First-principles data

formula, space group, theory, result
NiTeSe, P3m1, r2SCAN+rVV10, distance between the nearest nickel and selenium atoms 2.43 Å; distance between the nearest nickel and tellurium atoms 2.53 Å
Fe₂Ni₃Pt, C2/m, r2SCAN, distance between the nearest iron and nickel atoms 2.43 Å; distance between the nearest iron and platinum atoms 2.55 Å
Sc₂TiRu₃, P4/mmm, r2SCAN, distance between the nearest titanium and ruthenium atoms 2.66 Å; distance between the nearest scandium and ruthenium atoms 2.74 Å
Y₄PtGe₈, Pmm2, r2SCAN, distance between the nearest platinum and germanium atoms 2.43 Å; shortest Ge–Ge bond length 2.51 Å; distance between the nearest yttrium and germanium atoms 2.98 Å
Rb₂PbGeI₆, Fm3̄m, r2SCAN+rVV10, distance between the nearest germanium and iodine atoms 2.93 Å; distance between the nearest lead and iodine atoms 3.12 Å; distance between the nearest rubidium and iodine atoms 4.28 Å
CaLa₂Y₂, R3̄m, r2SCAN, shortest Y–Y bond length 3.65 Å; distance between the nearest lanthanum and yttrium atoms 3.67 Å; shortest Ca–Ca bond length 3.73 Å
PtRhO₄, Cmmm, r2SCAN, distance between the nearest platinum and oxygen atoms 1.97 Å; distance between the nearest rhodium and oxygen atoms 1.97 Å
Pd5ZnSb, P4/mmm, r2SCAN, distance between the nearest palladium and antimony atoms 2.64 Å; shortest Pd–Pd bond length 2.74 Å; distance between the nearest palladium and zinc atoms 2.74 Å
TlAgAcCl5, C2/c, r2SCAN+rVV10, distance between the nearest silver and chlorine atoms 2.57 Å; distance between the nearest actinium and chlorine atoms 2.85 Å; distance between the nearest thallium and chlorine atoms 3.08 Å
SrLa₂Mn₃O₉, P3̄c1, r2SCAN+U, distance between the nearest manganese and oxygen atoms 1.95 Å; distance between the nearest lanthanum and oxygen atoms 2.48 Å; distance between the nearest strontium and oxygen atoms 2.55 Å
Ca₈SnGe₂, C2/m, r2SCAN, distance between the nearest calcium and germanium atoms 3.02 Å; distance between the nearest calcium and tin atoms 3.16 Å
V₄Ir₅Zn, P4/mmm, r2SCAN, distance between the nearest vanadium and iridium atoms 2.57 Å; distance between the nearest iridium and zinc atoms 2.68 Å
NaYF₄, P4/mmm, r2SCAN, distance between the nearest yttrium and fluorine atoms 2.28 Å; distance between the nearest sodium and fluorine atoms 2.39 Å
C₁₁H₁₆N₂O₃, P1̄, r2SCAN+rVV10, distance between the nearest hydrogen and oxygen atoms 0.99 Å; distance between the nearest carbon and hydrogen atoms 1.08 Å; distance between the nearest carbon and oxygen atoms 1.26 Å; distance between the nearest carbon and nitrogen atoms 1.36 Å
Na₂Ra₂UO₂S₄, P1̄, r2SCAN, distance between the nearest uranium and oxygen atoms 1.90 Å; distance between the nearest sodium and oxygen atoms 2.38 Å; distance between the nearest uranium and sulfur atoms 2.67 Å; distance between the nearest radium and oxygen atoms 2.85 Å
Mn₂Cu₃Ge, P6₃/mmc, r2SCAN, shortest Cu–Cu bond length 2.37 Å; distance between the nearest copper and germanium atoms 2.43 Å; distance between the nearest manganese and copper atoms 2.79 Å
Mn₅(PO₄)₂(P₂O₇)₂, P2₁/c, r2SCAN+U, distance between the nearest phosphorus and oxygen atoms 1.49 Å; distance between the nearest manganese and oxygen atoms 1.87 Å
VCrRh₆, P4/mmm, r2SCAN, shortest Rh–Rh bond length 2.66 Å; distance between the nearest vanadium and rhodium atoms 2.67 Å; distance between the nearest chromium and rhodium atoms 2.68 Å
Nd₃Au₃Sb₄, I4̄3d, r2SCAN+rVV10, distance between the nearest gold and antimony atoms 2.81 Å; distance between the nearest neodymium and gold atoms 3.07 Å
Ca₅MgGa₆, Immm, r2SCAN, distance between the nearest magnesium and gallium atoms 2.79 Å; shortest Ga–Ga bond length 2.81 Å; distance between the nearest calcium and gallium atoms 3.01 Å
NdRu4P12, Im-3, r2SCAN, shortest P–P bond length 2.30 Å; distance between the nearest ruthenium and phosphorus atoms 2.36 Å; distance between the nearest neodymium and phosphorus atoms 3.11 Å
Ba₂AuN₂, C2/c, r2SCAN, shortest N–N bond length 1.27 Å; distance between the nearest barium and nitrogen atoms 2.61 Å; distance between the nearest barium and gold atoms 3.36 Å
KBrCl₃, P1, r2SCAN+rVV10, shortest Cl–Cl bond length 2.08 Å; distance between the nearest bromine and chlorine atoms 2.31 Å; distance between the nearest potassium and chlorine atoms 3.10 Å
Sc₄Mg₂Hf, Cmmm, r2SCAN, shortest Mg–Mg bond length 3.10 Å; distance between the nearest scandium and hafnium atoms 3.18 Å; shortest Sc–Sc bond length 3.21 Å
TlPm(SeO₄)₂, C2/m, r2SCAN, distance between the nearest selenium and oxygen atoms 1.61 Å; distance between the nearest promethium and oxygen atoms 2.31 Å; distance between the nearest thallium and oxygen atoms 2.95 Å
K2LiBi, Cmcm, r2SCAN+rVV10, distance between the nearest lithium and bismuth atoms 2.74 Å; shortest K–K bond length 3.59 Å
Y₂NiS, Cmcm, r2SCAN, shortest Ni–Ni bond length 2.46 Å; distance between the nearest yttrium and sulfur atoms 2.74 Å
Tl₂Cu₃NpF₁₂, R3̄m, r2SCAN+U+rVV10, distance between the nearest copper and fluorine atoms 1.90 Å; distance between the nearest neptunium and fluorine atoms 2.16 Å; distance between the nearest thallium and fluorine atoms 2.93 Å
Li₂LaAcSi₂, P3̄m1, r2SCAN, distance between the nearest lithium and silicon atoms 2.65 Å; distance between the nearest lithium and lanthanum atoms 3.20 Å; distance between the nearest actinium and silicon atoms 3.40 Å
Cs₂LaBiS₄, P2/m, r2SCAN+rVV10, distance between the nearest bismuth and sulfur atoms 2.86 Å; distance between the nearest lanthanum and sulfur atoms 2.90 Å; distance between the nearest cesium and sulfur atoms 3.47 Å
NiPd₂Sn₆, P2₁/c, r2SCAN, distance between the nearest nickel and tin atoms 2.55 Å; distance between the nearest palladium and tin atoms 2.67 Å
La₃Pt₄In₇, C2/m, r2SCAN, distance between the nearest platinum and indium atoms 2.71 Å; distance between the nearest lanthanum and platinum atoms 3.17 Å